First-principles data

cubic SrCaAuAg (F-43m)
functional: MS0
volume: 26.6 Å³/atom

trigonal TaW2MoP4 (P3m1)
functional: SCAN
volume: 14.5 Å³/atom

trigonal AlSnTe3 (P-31m), (0001) in-plane biaxial strain of -2%
functional: r²SCAN+rVV10
volume: 31.3 Å³/atom

tetragonal Na2CuNbS4 (I-42m)
functional: PET-OMat-S (machine-learned potential)
volume: 24.5 Å³/atom

triclinic RbSnInBr5Cl (P1)
functional: HISS
remark: doubtful: the cells may differ in a second way, such as a distortion that only some of them made, so their differences needn't come from the stated change
volume: 37.5 Å³/atom

trigonal ordered Na0.5Li0.5BeP (P-3m1)
functional: DFT (PBEsol)
volume: 15.1 Å³/atom

monoclinic Zr2P2O (C2/m), (100) in-plane biaxial strain of -1%
functional: r²SCAN+SOC
volume: 18.7 Å³/atom

Y3LuAl4 (Im-3m)
functional: DFT (PBEsol)
volume: 22.2 Å³/atom

trigonal K2AgIrCl6 (P-3m1), +1% axial strain in the [1-100] direction
functional: r2SCAN meta-GGA
volume: 28.0 Å³/atom

tetragonal NaGaSiO4 (I-4)
functional: PET-OMAD-S (machine-learned potential)
volume: 13.6 Å³/atom

orthorhombic Ti2TaAl5 (Pmmm)
functional: r2SCAN meta-GGA
volume: 15.9 Å³/atom

ScInAl2O6 (P-3m1)
functional: HSE06 hybrid DFT
volume: 10.6 Å³/atom